According to rev-vdW-DF2//r2SCAN+rVV10, the etch step (*Si)SiF3 + HF(g) + HF(g) → *SiH + HF(g) + SiF4(g) (HF breaking the last Si-Si back bond, with a second HF as the proton's relay; once the site has reacted with 2 HF) on slab of Si(110) whose top-layer atoms are each capped with one H (lateral cell size: 1.25 nm²) (remark: r2SCAN+rVV10 missed its lab check on barriers; may include the relief of strain in an etched pit) has a reverse activation barrier measured from an intermediate state of 4.12 eV.
According to rev-vdW-DF2//r2SCAN+rVV10, the etch step (*Si)SiF3 + HF(g) → *SiH + SiF4(g) (HF breaking the last Si-Si back bond; once the site has reacted with 2 HF) on Si0.5Ge0.5(100)-(2×1), with one H on each dimer atom (at the Si that starts bonded to F at 1.58, F at 1.59, F at 1.59 and Si at 2.33 Å, whose 2.33 Å bond breaks, 1.22 nm² cell) (remark: r2SCAN+rVV10 missed its lab check on barriers; may include the relief of strain in an etched pit; one random arrangement of the alloy) has a backward activation energy Ea,b (adsorbed products as reference) of 2.67 eV.
According to HSE06-D3(BJ)//r2SCAN+rVV10, the reaction O-H* + SiMe3(NC4H8) → O-SiMe3* + pyrrolidine (first ligand exchange) on α-cristobalite SiO₂(101) with 4.9 Q3 silanols (single Si-OH) per nm² (1.63 nm² simulation cell) (remark: r2SCAN+rVV10 missed its lab check on barriers; a higher saddle may lie on the way; a lower path may exist; the by-product is still bonded) has an energy barrier of the reverse surface reaction, from adsorbed products of 0.04 eV.